When Y-substituted SrHfO3 perovskite (2 Y replacing Hf, 1 O vacancy, 8-f.u. cell) (lowest arrangement found, stress-free, space group Pm, pseudocubic axes a ≤ b ≤ c) is calculated with LDA (remark: the same calculation in PBEsol on the r2SCAN+rVV10 structure missed its lab check), the ε∞,aa is 4.38, the high-frequency dielectric constant along b is 4.34 and the high-frequency dielectric constant along c is 4.34.